When cubic RuTi (No. 221) is calculated with r²SCAN, the average Bader atomic charge, Ru is -1.43 e and the average Bader atomic charge, Ti is 1.43 e.